CdZnCl4 in C2/m; PBE+D3(BJ); lattice constant a: 11.84 Å; lattice constant b: 3.691 Å; lattice constant c: 6.458 Å; density: 3.829 g/cm³; mean distance to the nearest neighbour: 2.511 Å; β of the conventional cell: 100.9 °
monoclinic ordered MoP0.5As1.5 in Cm, no. 8; PBEsol; lattice constant a: 8.906 Å; lattice constant b: 3.245 Å; lattice constant c: 7.634 Å
monoclinic ordered Ga0.2Al0.8As in Cm, no. 8; r2SCAN; lattice constant a: 13.31 Å; lattice constant b: 4.016 Å; lattice constant c: 9.828 Å; β of the conventional cell: 119.5 °
tetragonal ordered Mg0.6Zn0.4O in I4/mmm, no. 139; PBE; lattice constant a: 3.031 Å; lattice constant c: 21.44 Å; density: 4.783 g/cm³; mean distance to the nearest neighbour: 2.126 Å; shortest distance between two atoms: 2.109 Å
hexagonal Bi1 S4 Ta1 in P-6m2, no. 187, Sn(Bi) defect, 1 in 4; PBE+D3(BJ); lattice constant a: 3.470 Å; lattice constant c: 12.01 Å; mean distance from the doped site to its 6 nearest neighbours: 2.580 Å; change in volume per atom: -1.833 %
trigonal In3 N1 P2 in P3m1, no. 156, S(N) defect, 1 in 4; r2SCAN; lattice constant a: 4.047 Å; lattice constant c: 9.816 Å; mean distance from the doped site to its 4 nearest neighbours: 2.686 Å; change in volume per atom: 4.613 %
tetragonal ordered Hf0.25Zr0.75O2 in P-4m2, no. 115; PBE; lattice constant a: 3.617 Å; lattice constant c: 10.56 Å
Pt1 S2 Se2 V1, two-dimensional structure; PBE; lattice constant a: 3.452 Å; lattice constant b: 6.166 Å; mean distance to the nearest neighbour: 2.442 Å; height between the outermost atoms: 3.027 Å; mean distance from Pt to its 6 nearest neighbours: 2.485 Å
monoclinic Pt1 S2 Se2 Sn1 in P2/m, no. 10; r2SCAN+D3(BJ); lattice constant a: 5.748 Å; lattice constant b: 3.699 Å; lattice constant c: 6.362 Å; density: 6.579 g/cm³; mean distance to the nearest neighbour: 2.468 Å; β of the conventional cell: 91.08 °
monoclinic silicon carbide (SiC) in Cm, no. 8; PBEsol; lattice constant a: 16.16 Å; lattice constant b: 3.085 Å; lattice constant c: 5.430 Å
orthorhombic Cd1 Mn1 S2 in Pmn21, no. 31; PBE; lattice constant a: 4.099 Å; lattice constant b: 7.065 Å; lattice constant c: 6.641 Å; density: 3.997 g/cm³; mean distance to the nearest neighbour: 2.454 Å; shortest distance between two atoms: 2.403 Å
W2B in I4/mcm, Ta substituting for W, 1 in 16; r2SCAN; lattice constant a: 5.572 Å; lattice constant c: 4.769 Å; mean distance from the doped site to its 15 nearest neighbours: 2.779 Å; change in volume per atom: 0.616 %
trigonal ordered Cd0.5Zn0.5S in P3m1, no. 156, Ag(Cd) defect, 1 in 9; PBEsol; lattice constant a: 3.915 Å; lattice constant c: 6.550 Å; mean distance from the doped site to its 4 nearest neighbours: 2.451 Å; change in volume per atom: -0.820 %
N3 Nb1 Ta2, (10-10)-cut slab, about 14 Å thick (on the ordered crystal's own axes); PBEsol; lattice constant a: 2.892 Å; lattice constant b: 5.186 Å; mean distance to the nearest neighbour: 2.046 Å; height between the outermost atoms: 12.55 Å
HfN in P63/mmc; PBE; lattice constant a: 3.159 Å; lattice constant c: 5.452 Å; density: 13.56 g/cm³; mean distance to the nearest neighbour: 2.277 Å; shortest distance between two atoms: 2.277 Å [measured: HfN (NaCl type, Fm-3m): density = 13.8 g/cm³ (X-ray density)]
YSc3In2N6 in C2/m; PBEsol; lattice constant a: 10.31 Å; lattice constant b: 4.614 Å; lattice constant c: 6.498 Å; density: 6.108 g/cm³; mean distance to the nearest neighbour: 2.260 Å; β of the conventional cell: 109.1 °